SnNa5Te (No. 194) | r²SCAN | calculated VBM–CBM gap: 0.0 eV